Computed values

Task: estimate the RPBE result for V_Mo migration in body-centered cubic molybdenum (path: a nearest-neighbour hop) (remark: the same calculation in PBEsol missed its lab check).
Answer: lowest principal value of the migration dipole tensor, P_saddle − ⟨P_ground⟩ with the ground state averaged over its orientations (positive when it dilates the lattice) -3.9 eV, middle principal value of the elastic dipole difference between the transition state and the orientational average of the ground state, positive for expansion 2.4 eV and max. principal value of the migration dipole tensor, transition state minus orientational average of the ground state (> 0 for expansion) 2.4 eV

Task: estimate the LC-ωPBE-D3(BJ)/SMD//B3LYP-D4 with no outer waters and a literature proton hydration energy result for the aqueous half-reaction [VO2Cl(H2O)3] + e⁻ ⇌ [VOCl(OH)2(H2O)]⁻ + H2O (remark: the same calculation in ωB97M-V/SMD missed its lab check; the method's mean absolute error on like measurements is 0.44 V).
Answer: standard reduction potential vs. SHE 0.87 V

Q: What does ωB97M-V//r²SCAN+rVV10 give for bis(ethylcyclopentadienyl)ruthenium adsorbed on a full inhibitor layer of (dimethylamino)trimethylsilane (bound by SiMe3(NMe2) + H* → SiC3H9* + C2H7N; 2.5 per nm²) on (101) face of α-cristobalite (SiO₂) bearing 4.9 single silanol groups per square nanometer (slab cell with a surface area of 1.63 nm²) (remark: not checked against measurements)?
A: The molecular E_ads, negative for exothermic adsorption is -0.72 eV.

Task: estimate the rev-vdW-DF2 result for an ordered monolayer of the phosphonic acid C8H19O3P (R-PO(OH)2 → RPO3H* + H*, R = octyl, H* on a surface anion) on clean monoclinic HfO₂(001) (remark: this kind of calculation missed its lab check; at one density or more, protons moved, so the layer isn't quite the equation's product; at one density or more, includes a rearrangement of the surface).
Answer: more stable of the coverages 2.53 and 3.79 by energy per molecule 2.53 molecules/nm²